Computed values

rhombohedral Rb₂MoO₃(SeO₃) (R3m) by GW (G0W0 from r²SCAN) → calculated band gap Eg 4.90 eV
triclinic Zn₆Ge₃Se₅S₇ (P1) by HSE06 hybrid DFT → calculated band gap Eg 2.48 eV
tetragonal CsHICl (P4/mbm) by DD-r²SCANH with spin-orbit coupling → calculated band gap Eg 5.84 eV
orthorhombic CsSnI₂Cl (Pnma) by r²SCAN+rVV10 → calculated band gap Eg 0.66 eV
rhombohedral AgScSe₂ (R-3m) by HSE06 hybrid DFT → calculated band gap Eg 1.94 eV
rhombohedral NaGeBr₃ (R-3) by HSE06 hybrid DFT → calculated band gap Eg 3.97 eV
InTeCl (C2/m) by DD-r²SCANH with spin-orbit coupling → calculated band gap Eg 2.11 eV
MgAs2O6 (P-31m) by DD-r²SCANH with spin-orbit coupling → calculated band gap Eg 6.86 eV
monoclinic KNO (C2/m) by HSE06 hybrid DFT → calculated band gap Eg 3.87 eV
rhombohedral K₂MoO₃(TeO₃) (R3m) by HSE06 hybrid DFT → calculated band gap Eg 3.48 eV
tetragonal thallium gallium disulfide (TlGaS₂) (I4/mcm) by HSE06 hybrid DFT → calculated band gap Eg 1.33 eV; vs measured: TlGaS2 (C2/c): band gap = 2.45 eV (direct)
monoclinic Sr₄SiI₄ (C2/m), start: r²SCAN by GW (G0W0 from r²SCAN) → calculated band gap Eg 1.44 eV